Simulation summary

PBEsol (partly with r²SCAN force constants) + T-matrix and Boltzmann transport gives Mo replacing Si in 4H-SiC (P63mc, #186) (4H polytype, quasi-cubic (k) Si site, charge +2, no free-carrier scattering, 1e20 defects/cm³, averaged over directions) (remark: the same calculation in r2SCAN missed its lab check on dopants that give free carriers; from a small supercell, whose images affect the defect strongly) a lattice thermal conductivity κL at 300 K in the mass-only approximation for defect scattering of 183 W/m·K.